Calculated properties

| Crystal | Space group | Case | Method | Result |
|---|---|---|---|---|
| ZrCuSiAs | P4/nmm, no. 129 | point defect Ga_{Si}, with 25% gallium | GGA-PBEsol | density of states within about 0.4 eV of the Fermi level 0.213 states/eV per atom |
| ordered CdSe0.75S0.25 | Pm-3m, no. 221 | point defect In_{Cd} (next to 6 Se), with 25% indium | DFT-LDA | density of states within about 0.4 eV of the Fermi level 0.125 states/eV per atom |
| Nb2WCN2 | P3m1 | O substituting for N (next to 6 Nb), 1 in 8 | GGA-PBE | density of states within about 0.4 eV of the Fermi level 0.125 states/eV per atom |
| ordered Ta0.5Nb0.5C | P-6m2, no. 187 | - | GGA-PBE | density of states within about 0.4 eV of the Fermi level 0.408 states/eV per atom |
| CSi3 | P-4m2, no. 115 | point defect Si_{C}^{0}, simulation box of 32 atoms | DFT-LDA | density of states within about 0.4 eV of the Fermi level 0.133 states/eV per atom |
| In2AlP2As | P-3m1, no. 164 | point defect P_{As}^{0}, simulation box of 24 atoms | optB88-vdW | density of states within about 0.4 eV of the Fermi level 0.398 states/eV per atom |
| K2CuTiS4 | P-6m2, no. 187 | point defect F_{S} (next to 3 Cu), 1/16 substitution | PW91 | density of states within about 0.4 eV of the Fermi level 0.411 states/eV per atom; net spin moment of the cell 0.005 μB; largest spin moment on one atom 0.001 μB |
| AgSb2AlTe5 | P3m1, no. 156 | point defect Zn_{Al}, 1/4 substitution | DFT-LDA | density of states within about 0.4 eV of the Fermi level 0.276 states/eV per atom |